HISS gives CuLi7 [Cmmm] (+4.5% shear deformation between [010] and [100]) a theoretical bandgap energy of 0.00 eV.
When unstrained CuAl2 (CuAl2 type, I4/mcm) is measured, the band gap is 0 eV (a metal, no gap). PBEsol+D3(BJ) gives θ-CuAl2 (+2.4% equibiaxial strain in (100)) a theoretical bandgap energy of 0.00 eV.
r²SCAN gives Hg6SSe2Te3 [Pmm2] (fixed Cd6SSe2Te3 cell) a theoretical bandgap energy of 0.00 eV.
HSE06 predicts that Al2CuPt2MnTi2 [P-4m2] has a theoretical bandgap energy of 0.00 eV.
Experiment gives unstrained InSb (zincblende, F-43m) a band gap of 0.17 eV (300 K). LDA predicts that InSb [P63/mmc] (on the lattice of InAs) has a theoretical bandgap energy of 0.00 eV.
HSEsol predicts that Zn3Hg2MgTe6 [P3m1] (-3.6% equibiaxial strain in (10-10)) has a theoretical bandgap energy of 1.00 eV.
HISS predicts that AgMnTiSe4 [Imma] has a theoretical bandgap energy of 0.00 eV.
SCAN+rVV10 gives GaCd3Pt10Y2 [Amm2] a theoretical bandgap energy of 0.00 eV.
r2SCAN+D3(BJ) gives PtSn3S8 [P-3m1] a theoretical bandgap energy of 1.11 eV.
HSEsol gives In5Au6 [C2/m] a theoretical bandgap energy of 0.00 eV.
HSE06 predicts that Ag4Mg2CaSr [Pmm2] (ε_biax = +2.4% in the (010) plane, all other strains zero) has a theoretical bandgap energy of 0.00 eV.
r²SCAN predicts that RbKSe2O8F2 [P1] (-2% equibiaxial strain in (010)) has a theoretical bandgap energy of 3.54 eV.
HSE06 predicts that La4AsTe3 [Cmmm] has a theoretical bandgap energy of 0.00 eV.
HSE06 predicts that Hg2Mg2S3Te [P4mm] has a theoretical bandgap energy of 0.00 eV.
HSE06 gives Au2KCsCl8 [C2] a theoretical bandgap energy of 3.37 eV.
HSE06 gives ZrSnO3 [Amm2] a theoretical bandgap energy of 2.86 eV.